Calculations on Na2LiRhH6 (space group P-3m1) (under biaxial strain of -1.6% in the (0001) plane) with AM05 yield an average volume per atom of 11 Å^3/atom.